DFT results

RuIr2Co (100) surface (space group I4/mmm), d_slab = 5.6 Å / DFT (PBEsol) (remark: doubtful) / electron work function: 5.26 eV